## ZrWS3Te [P3m1]
r2SCAN results
remark: doubtful: it includes the strain energy of another functional's geometry
E_f: -0.9 eV atom⁻¹

## Ca2AgAuP2 [C2/m]
optB88-vdW results
calculated VBM–CBM gap: 0.0 eV

## Fe-Co-Ni-Pt compound Fe2Co2Ni3Pt [Fmmm]
PBEsol results
mixing energy relative to FeCoNi2 and FeCoPt2 in the P4/mmm structure: 5.396 meV per atom
Poisson's ratio (Hill): 0.280
longitudinal sound speed in the polycrystalline material: 5.951 km s⁻¹
polycrystalline shear wave velocity: 3.288 km s⁻¹
elastic Debye temperature θD: 485.8 K

## Al3Sn [Pm-3m]
PET-OMAD-S (machine-learned potential) results
E_f: 0.1 eV atom⁻¹